| formula | case | method | remark | ¹⁷O quadrupolar coupling constant C_Q [MHz] |
|---|---|---|---|---|
| amorphous InGaZnO4 with a low mass density of 4.75 g cm⁻³ | O atom (bonded to 1 In, 1 Ga and 1 Zn; to 2 In, 1 Ga and 1 Zn without the defect; 1.90 Å from the defect) at an O vacancy (charge 0; the missing O was bonded to 1 In, 1 Ga and 2 Zn; nearest metals Zn at 2.1 Å, Ga at 2.2 Å, In at 2.3 Å, Zn at 2.4 Å and Zn at 3.0 Å) | HSE06 on r2SCAN geometries | such values missed their lab check; a learned potential made the glass | 5.14 |